Computed values

* Pt2AuZn3 (P4/mmm): PBEsol average DOS within approximately ±0.2 eV of the Fermi level 0.258 states/eV per atom, shear modulus (VRH average) 47.83 GPa, E_VRH 131.6 GPa, elastic stiffness constant C11 250.8 GPa, elastic stiffness constant C12 132.5 GPa, elastic stiffness constant C13 157.0 GPa
* NbWMo₃ (I4mm), (100) facet, d_slab = 6.3 Å: HSE06 (remark: doubtful: it includes the strain energy of another functional's geometry) surface energy σ 3.72 J/m2